DFT results

[DFT (r2SCAN)] AsPd2 (Fm-3m, cubic): calculated band gap = 0.00 eV; vs measured: AsPd2 (Fe2P type (C22), P-62m): band gap 0 eV (a metal, no gap)